Calculated properties

At the r2SCAN meta-GGA level, L12 AuCu3(111) in Pm-3m shows an adsorption energy of COOH by r2SCAN of -0.59 eV, an adsorption energy of HCOO by r2SCAN of -1.41 eV and an adsorption energy of COOH less that of HCOO by r2SCAN of 0.821 eV.

According to r2SCAN meta-GGA, ullmannite-type NiSbSe(100) has an adsorption energy of COOH by r2SCAN of -0.51 eV, an adsorption energy of HCOO by r2SCAN of -0.92 eV and an adsorption energy of COOH less that of HCOO by r2SCAN of 0.409 eV.